Simulation summary

[HSE06] O vacancy in the near-interface region of SiO2 on polar-face Al0.25Ga0.75N, 5.9 Å into the amorphous SiO2 from interface 1, the metal face, (0001), of Al0.25Ga0.75N against SiO2, total charge 0, reaction: among the atoms of Si-Si + H2, a step that breaks H-H and forms Si-H and Si-H (remark: one path at one site in one model; a more direct path may be much lower; may include a change elsewhere in the stack; not checked against measurements): energy of the transition state relative to the neutral site alone and H2 in the gas = 1.80 eV
[HSE06] a regular Ga-O bond near the interface of HfO2 on GaN(0001), 0.0 Å into the GaN from interface 1, the Ga face, (0001), of GaN against HfO2, total charge 0, reaction: among the atoms of Ga-O + H2, a step that breaks O-Hf, O-Hf, Hf-O, Hf-O, Hf-H, Hf-O, O-Hf and H-H and forms O-H, O-Hf, Hf-O, O-Hf, Hf-O, Hf-O, Hf-H and Hf-O (remark: one path at one site in one model; a more direct path may be much lower; may include a change elsewhere in the stack; the top is that of the reactants' approach, before the bond breaks; not checked against measurements): energy of the transition state relative to the neutral site alone and H2 in the gas = 1.14 eV
[r2SCAN+rVV10] an O vacancy near the interface of amorphous Al2O3 on ZnO(11-20), 2.3 Å into the ZnO from interface 1, total charge 0, reaction: the O vacancy + H2 → 2 H on its cations (remark: one path at one site in one model; more than one step, with one saddle converged; not checked against measurements): energy of the transition state relative to the neutral site alone and H2 in the gas = 1.84 eV
[HISS] O vacancy close to an interface in the HfO2:Al/SiO2/Si(001) stack, 0.8 Å into the amorphous SiO2 from interface 2, the first interface of SiO2 with HfO2, total charge 0, reaction: Si-Si + H2 → Si-H + H-Si (remark: one path at one site in one model; an end point may not be fully relaxed; may include a change elsewhere in the stack; more than one step, with one saddle converged; not checked against measurements): energy of the transition state relative to the neutral site alone and H2 in the gas = 3.02 eV